With MACE-MPA-0 (machine-learned potential), we obtain for neutral interstitial B in Rh3Ti2Mg (P4/mmm, #123) (pure-element reservoirs, 24-atom supercell) an E_f of 1.59 eV.
Calculations on a neutral O vacancy (next to 1 Mg, 2 Rh and 1 Zn) in Zn2Rh3MgO8 (R-3m, #166) (pure-element reservoirs, 28-atom supercell) with SevenNet-l3i5 (machine-learned potential) yield an E_f of 3.19 eV.
Calculations on a neutral Ga antisite on the Zn site in Ga2ZnY (P4/mmm, #123) (pure-element reservoirs, 32-atom supercell) with PBEsol yield an E_f of -0.38 eV.
Calculations on neutral interstitial H in AlNiTi2 (P4/mmm, #123) (pure-element reservoirs, 32-atom supercell) with r2SCAN yield an E_f of -0.37 eV.
With r2SCAN, we obtain for a neutral Ni antisite on the Pb site (7-fold site) in Pb4Ni3La4 (R3, #146) (pure-element reservoirs, 33-atom supercell) an E_f of -0.28 eV.
Calculations on a neutral S vacancy (next to 1 V and 2 W) in NbWV2S8 (Pmm2) (24-atom cell, from the pure elements) with HSE06+D3(BJ) (remark: doubtful: it includes the strain energy of another functional's geometry) yield an E_f of 3.79 eV.
With r2SCAN, we obtain for a neutral Na vacancy in TlNaS3 (Cm, #8) (pure-element reservoirs, 30-atom supercell) an E_f of 2.63 eV.
Calculations on a neutral Se antisite on the S site (next to 3 Ta) in TaHfS2Se2 (P3m1, #156) (pure-element reservoirs, 24-atom supercell) with PET-OMat-S (machine-learned potential) (remark: doubtful: it includes the strain energy of another functional's geometry) yield an E_f of 0.33 eV.
Calculations on a neutral Au antisite on the Hf site in AuHf4S8 (I-4m2, #119) (pure-element reservoirs, 26-atom supercell) with r²SCAN+rVV10 (remark: doubtful: it includes the strain energy of another functional's geometry) yield an E_f of 4.95 eV.
Calculations on a neutral Sc vacancy (site 1 of 2) in Sc6Ge2PTe3 (C2/m, #12) (pure-element reservoirs, 36-atom supercell) with r²SCAN+SOC (remark: doubtful: it includes the strain energy of another functional's geometry) yield an E_f of 3.58 eV.
With PBEsol, we obtain for a neutral Cu vacancy in In4CuMg (I4/mcm, #140) (pure-element reservoirs, 24-atom supercell) an E_f of 0.51 eV.
Calculations on a neutral vanadium antisite on the Ir site (next to 10 Ir and 2 V) in Ir7V (Fm-3m, #225) (32-atom supercell, Ir-rich conditions) with PBEsol yield an E_f of 1.11 eV.